| formula | system | method | remark | result |
|---|---|---|---|---|
| Si₃H₈* → SiH₃SiH₂SiH₂* + H* step on Ni/Si-terminated NiSi(111) carrying 0.6 preadsorbed 1,4-diisopropyl-1,4-diazabutadiene (iPr-dad) ligands per nm² | 1.54 nm² cell, iPr-dad: 1,4-diisopropyl-1,4-diazabutadiene | rev-vdW-DF2 | this method missed its lab check on clean surfaces' barriers; an adsorbed state may be short-lived; getting through the layer probably has a higher barrier; no saddle, as the path falls straight to the products; the top lies below the separated reactants or products | activation energy along the proposed path, from the adsorbed reactant -0.05 eV |
| chlorine loss from adsorbed SiCl₃N(CH₃)₂ (SiCl₃N(CH₃)₂* → SiCl₂N(CH₃)₂* + Cl*) on the Mo/Si-terminated (110) slab of tetragonal MoSi₂ | - | r2SCAN+rVV10//rev-vdW-DF2 | the same calculation in rev-vdW-DF2 missed its lab check; no saddle was found on the path | activation energy along the proposed path, from the adsorbed reactant 0.00 eV; highest energy on the proposed pathway, relative to the vapor-phase reactant -1.53 eV |
| reaction Sc(MeCp)3* → Sc(MeCp)2* + (MeCp)* on Al/Sc-terminated Al3Sc(111) precovered with 6.9 H per nm² | A = 2.03 nm² | r2SCAN+rVV10//rev-vdW-DF2 | the same calculation in rev-vdW-DF2 missed its lab check on clean surfaces' barriers; the surface itself rearranges; the barrier may be too high, as the path starts above the reactants' lowest state; the search may have missed a lower arrangement of the layer; no saddle was found on the path | activation energy along the proposed path, from the adsorbed reactant 0.52 eV |
| Al(CH₃)₂* fragmentation step giving Al(CH₃)* + CH₃* on a RuAl(110) slab with an Al/Ru mixed termination | - | optB88-vdW//rev-vdW-DF2 | the same calculation in rev-vdW-DF2 missed its lab check; no saddle, as the path falls straight to the products | activation energy along the proposed path, from the adsorbed reactant 0.00 eV |
| the reaction Al(CH3)2Cl* → Al(CH3)Cl* + CH3* on Al/Rh-terminated RhAl(110) precovered with 15.8 Rh per nm² | 1.01 nm² cell | optB88-vdW//rev-vdW-DF2 | the same calculation in rev-vdW-DF2 missed its lab check on clean surfaces' barriers; an adsorbed state may be short-lived; it may split as it lands; no saddle, as the path falls straight to the products; the top lies below the separated reactants or products | activation energy along the proposed path, from the adsorbed reactant -0.07 eV |
| reaction O2* → 2 O* on Si/Ti-terminated C54-TiSi2(131) (axes a < b < c) | - | optB88-vdW//rev-vdW-DF2 | the same calculation in rev-vdW-DF2 missed its lab check; it probably has a faster way to split; no saddle, as the path falls straight to the products; the top lies below the separated reactants or products | activation energy along the proposed path, from the adsorbed reactant -0.06 eV; highest energy on the proposed pathway, relative to the vapor-phase reactant -3.34 eV |
| reaction Al(N(CH3)2)I2* → Al(N(CH3)2)I* + I* on Al-terminated D023-ZrAl3(110) | - | optB88-vdW//rev-vdW-DF2 | the same calculation in rev-vdW-DF2 missed its lab check; no saddle was found on the path; the top lies below the separated reactants or products | activation energy along the proposed path, from the adsorbed reactant -0.08 eV; highest energy on the proposed pathway, relative to the vapor-phase reactant -2.89 eV |
| reaction AlH3(N(CH3)3)* → AlH3* + N(CH3)3* on Al-terminated θ-CuAl2(001) precovered with 2.2 Me-amd per nm² | 1.83 nm² cell, Me-amd: N,N'-dimethylacetamidinate | rev-vdW-DF2 | this method missed its lab check on clean surfaces' barriers; the layer has a lower arrangement that the search missed; the layer rearranges into a higher form than its reference, and a lower one may exist; no saddle, and the path may rise further | activation energy along the proposed path, from the adsorbed reactant 1.04 eV; highest energy on the proposed pathway, relative to the vapor-phase reactant -0.10 eV |